Calculated properties

Within DFT (PBEsol), HfNbMo$_2$C$_4$ in Cmmm is found to have a volume per atom of 11 Å³ per atom.
B19 MoIr in Pmma (-1% uniaxial strain along [001]) was studied in DFT (PBEsol) (remark: without LO-TO splitting), where its highest Γ-point phonon frequency equals 234 1/cm.